First-principles data

compound; symmetry; case; method; remark; result
Al7P3As4; R3m; neutral aluminum vacancy defect (site 1 of 7), supercell of 56 atoms; r2SCAN+rVV10; doubtful: the moment doesn't fit the electron count, so bands are partly filled on this k-mesh; "total spin magnetic moment of the cell 1.222 μ_B; largest on-site spin moment 0.386 μ_B"
HfMnInS3; Cmcm; neutral sulfur vacancy defect (4-fold site), 36-atom supercell, referenced to the pure elements; r2SCAN+rVV10; "not the ground state; doubtful: it includes the strain energy of another functional's geometry"; defect formation enthalpy ΔHf 4.00 eV
Ag3NO3Se; R3c; tin substitutional on silver, site fraction 1/12; DFT-r2SCAN; -; "theoretical largest energy gap near the Fermi level 1.205 eV; theoretical HOMO-LUMO gap 0.000 eV"
Sr5SSe4; I4/mmm; (100)-oriented surface, film 8.7 angstroms in thickness; PET-OMat-S (machine-learned potential); -; surface formation energy 0.68 J m⁻²
MgScAu2; P63/mmc; (11-20) surface, 11.3 Å film; DFT-PBEsol; -; workfunction 4.01 eV
FrKCl2; R-3m; (11-20)-oriented surface, film 4.7 angstroms in thickness; DFT-HSE06; -; "mean nearest-neighbour (NN) spacing 3.083 Å; geometric slab thickness excluding atomic radii 2.740 Å; smallest interatomic separation 2.990 Å"
Fe5Co; P-3m1; (11-20)-oriented surface, film 4.0 angstroms in thickness; HSE12s; -; "DOS near EF (about ±0.2 eV) 0.254 states/eV per atom; spin polarization around the Fermi energy 2.20 %; largest on-site spin moment 3.289 μ_B"
Y5Ge3; P6_3/mcm; neutral xenon at an interstitial site, germanium-rich, 32 atoms/cell; BLYP; doubtful: it includes the strain energy of another functional's geometry; defect formation enthalpy ΔHf 5.00 eV